First-principles data

We ran Boltzmann equation in the hybrid HSE06 on Ba2Zr7O16 (R-3) and found that its HSE06 BTE fraction of phonon thermal conductivity arising from intermode tunneling at 300 K is 14.64 %, its ratio of κL along the most conductive direction to that along the least conductive at 300 K (Boltzmann transport, HSE06) is 1.31, its κL along the lowest-κL direction (HSE06, 300 K) is 4.34 W/(m K), its phonon ⟨Γ/ω⟩ at 300 K (HSE06, BTE) is 2.68 % and its average κL at 300 K (HSE06, BTE) is 4.79 W/(m K).
When ordered Mg0.75Hg0.25S (P-43m) is calculated with HSE06 hybrid DFT, the magnetic moment per atom is 0.00 μB per atom.